Computed values

formula & space group & theory & result \\
\hline
townendite (Na$_8$ZrSi$_6$O$_{18}$) & - & r2SCAN & E$_{hull}$ 0.0 meV per atom; cohesive energy E$_c$ 5.60 eV atom⁻¹; calculated density 3.01 g/cm^3 \\
Zr$_4$Au$_3$ & I4/mmm, #139 & r2SCAN & zirconium 4d occupation number per atom 3.1; band center ε_4d − E$_F$ of occupied Zr states -1.84 eV; gold 5d occupation number per atom 9.5; band center ε_5d − E$_F$ of occupied Au states -5.24 eV \\
CsY(NH2)4 & C2/c & r²SCAN shifted to the HSE06 gap & refractive index in the long-wavelength limit 1.65; optical dielectric constant 2.71; refractive index at 589 nm 1.67; long-wavelength birefringence 0.031; birefringence value (Δn) at λ = 589 nm 0.040; constringence 33 \\
Li$_2$TlVSe$_4$ & I$\bar{4}$2m, #121 & r²SCAN+rVV10 & average volume per atom 24.9 Å³/atom \\
Cs4PuF7 & C2/m & r²SCAN shifted to the HSE06 gap & photon energy hν at the 1 per micron onset of direct absorption 3.57 eV; computed absorption onset relative to the band gap 0.30 eV; photon energy hν at the 10 per micron onset of direct absorption 9.23 eV; α at 589 nm (direct transitions only) 0.00 per μm; ideal solar cell efficiency η (thickness L = 0.5 μm, direct absorption) 0.4 % \\
Ba3CdSi2O8 & P-3m1 & r2SCAN & heat of formation -2.97 eV atom⁻¹ \\
KLiCe2Se4 & Cmcm & r²SCAN+rVV10 & nearest-neighbour Li–Se distance 2.51 angstrom; nearest-neighbour Ce–Se distance 2.94 angstrom; nearest-neighbour K–Se distance 3.33 angstrom \\
Sr$_4$PtAu$_3$ & Pmm2, #25 & r2SCAN & elastic modulus c$_{11}$ 64.5 GPa; elastic modulus c$_{12}$ 35.9 GPa; elastic modulus c$_{13}$ 29.6 GPa; elastic modulus c$_{22}$ 70.6 GPa; elastic modulus c$_{23}$ 37.2 GPa; elastic modulus c$_{33}$ 77.9 GPa \\
HfTiAg$_2$Ge$_4$ & P4mm, #99 & r2SCAN & hafnium 5d occupation number per atom 3.2; band center ε_5d − E$_F$ of occupied Hf states -2.50 eV; titanium 3d occupation number per atom 3.0; band center ε_3d − E$_F$ of occupied Ti states -1.57 eV; silver 4d occupation number per atom 9.8; band center ε_4d − E$_F$ of occupied Ag states -5.18 eV \\
Sr$_2$Ag$_5$Sn$_3$ & Ibam, #72 & r2SCAN & resistivity–mean free path product along the worst axis 37.1 ×10⁻¹⁶ Ω m² \\
Sr$_2$MnTiO$_5$ & Ima2, #46 & r²SCAN+U & average volume per atom 13.7 Å³/atom \\
RbCuZnF6 & Imma & r2SCAN & heat of formation -2.35 eV atom⁻¹ \\
RhRuTe$_6$ & P$\bar{1}$, #2 & r²SCAN+rVV10 & rhodium 4d occupation number per atom 8.3; band center ε_4d − E$_F$ of occupied Rh states -3.03 eV; ruthenium 4d occupation number per atom 7.5; band center ε_4d − E$_F$ of occupied Ru states -2.41 eV; tellurium 5s occupation number per atom 1.9; band center ε_5s − E$_F$ of occupied Te states -11.61 eV \\
Pd$_2$Cu$_3$Au & Cmmm, #65 & r2SCAN & ⟨q$_{Bader}$⟩(Pd) -0.24 e; ⟨q$_{Bader}$⟩(Cu) 0.29 e; ⟨q$_{Bader}$⟩(Au) -0.40 e \\
NaScP$_2$O$_7$ & P2$_1$/c, #14 & r²SCAN shifted to the HSE06 gap & refractive index n$_c$ at 589 nm 1.61; refractive index along the b axis at 589 nm 1.62; n(589 nm) for E ⊥ bc 1.62 \\
Rh$_5$Pd & P4/mmm, #123 & r2SCAN & ⟨q$_{Bader}$⟩(Rh) 0.01 e; ⟨q$_{Bader}$⟩(Pd) -0.07 e \\